Computed values

amorphous HfO₂ with 6.7 OH/nm², reaction MoCl5 → MoCl4* + Cl* at a full inhibitor layer of aniline (bound by aniline + OH* → C6H6N* + H2O; 4.2 per nm²), in-plane cell area 1.19 nm² by rev-vdW-DF2//r²SCAN+rVV10 (remark: not checked against measurements; an unconfirmed saddle; one patch of a glass that a learned potential made) => energy of the transition state with respect to the separated reactants 1.33 eV, ΔE_TS, inhibited minus uninhibited surface, each at its best site 3.49 eV
the reaction CH2F2* → CHF2* + H* on Ir(211) by RPBE//rev-vdW-DF2 => transition-state level on the energy profile, with the gas-phase reactant as zero 0.57 eV
a free-standing (100) film of 7 cation layers cut from tetragonal (P42/nmc) ZrO2, indexed on a 3.6 × 3.6 × 5.2 Å cell, bare by one-shot HSE06 on r²SCAN+rVV10 orbitals and geometries (remark: not checked against measurements; the k-mesh can miss a band edge) => mean electron affinity χ of the two faces, referenced to the bulk conduction band minimum 1.06 eV
Al₃Pd₂ [P-3m1], stoichiometric composition by r²SCAN + transition-state theory with r²SCAN vibrations (remark: this method missed its lab check on diffusion in compounds; a lower path may exist) => Arrhenius activation energy of the c-axis mass-transport diffusion coefficient of Pd (not the tracer coefficient) at 300 °C 3.51 eV, log10 of the mass-transport (non-tracer) diffusion coefficient of Pd along the c axis in cm²/s at 100 °C -47.3, log10 of the mass-transport (non-tracer) diffusion coefficient of Pd along the c axis in cm²/s at 300 °C -30.7, log10 of the mass-transport (non-tracer) diffusion coefficient of Pd along the c axis in cm²/s at 400 °C -26.2, pre-exponential factor of the net-transport (non-tracer) diffusion coefficient of Pd along the c axis 1 cm²/s, c-axis diffusion activation volume of Pd for net transport, not tracer diffusion 0.95 atomic volumes
amorphous SiO₂ with an OH coverage of 4.1 nm⁻², etch step (*O)2SiF2 + HCl(g) + H2O(g) → (*O)SiClF2 + *OH + H2O(g) (HCl breaking the Si-O back bond, with H2O as the proton's relay; once the site has reacted with 1 HF), site with one Si atom initially bonded to two F (1.57, 1.58 Å) and two O (1.59, 1.61 Å), 1.45 nm² surface cell by r²SCAN+rVV10 (remark: one patch of a glass that a learned potential made; one site of one small amorphous model; the surface is metastable, as it has a lower form) => ZPE correction to the activation energy from the adsorbed state 0.06 eV, change in zero-point energy from the separated reactants to the transition state 0.20 eV, zero-point-energy correction to the reactant co-adsorption energy before reaction 0.14 eV, zero-point vibrational energy correction to the overall reaction energy, separated reactants to separated products 0.12 eV
zinc-blende boron nitride, Cl_N by G₀W₀@r²SCAN + r²SCAN relaxation energies (remark: the host's gap may be too narrow; not converged with the cell's size; not checked against measurements) => (+/0) defect level above the top of the valence band 5.53 eV
Ta2AlC [P63/mmc], Co on Al's site by PBEsol on r²SCAN geometries (remark: not checked against measurements) => solution energy of Co relative to bulk Co and bulk Al 1.33 eV
N at the coincidence interface of Ir(111) with N-terminated wurtzite AlN(000-1), lowest-energy interstitial position, area per solute 0.77 nm², commensurate at 4:3 surface cells, twist angle of 30°, in-plane strains of 1% and 1% in AlN by DFT-r2SCAN (remark: not checked against measurements; an idealized interface, with no sites tried inside the AlN) => segregation energy with respect to the interstitial solute in bulk Ir (negative if bound) -1.74 eV
aqueous conversion of [Zr(CH4N2O)(OH)4(H2O)] (distorted octahedral, singlet, ligand bound by 1 carbonyl O) to [Zr(CH4N2O)(OH)4] (trigonal bipyramidal, singlet, ligand bound by 1 carbonyl O), balanced by liquid water; ligand, in any protonation state: urea by ωB97M-V/SMD//B3LYP-D4 with no outer waters (remark: not checked against measurements) => standard-state Gibbs free energy change (25 °C) 10.1 kJ/mol
the gas-phase reaction AlMe2(OtBu) → AlMe2(OH) + Me2C=CH2 by transition-state theory on CCSD(T)//PBE0-D3(BJ) (remark: not checked against measurements) => log10 of the high-pressure-limit rate constant in s⁻¹ at 200 °C -15.3, log10 of the high-pressure-limit rate constant in s⁻¹ at 300 °C -10.3, log10 of the high-pressure-limit rate constant in s⁻¹ at 400 °C -6.7
cubic gallium monoarsenide, Au_Ga by DFT-HSE06 => nearest-neighbor Au-As distance (charge state 0) 2.47 Å, off-centre displacement of the Au atom at charge 0 0.05 Å, nearest-neighbor Au-As distance (charge state -2) 2.45 Å, off-centre displacement of the Au atom at charge -2 0.08 Å
the gas-phase ion-pair formation e⁻ + (CF3)2CHOH → CF3CHOH⁺ + CF3⁻ + e⁻, parent molecule: hexafluoroisopropanol by CCSD(T)//ωB97X-D3(BJ) (remark: not checked against measurements) => E_th (thermochemical, 0 K) 10.30 eV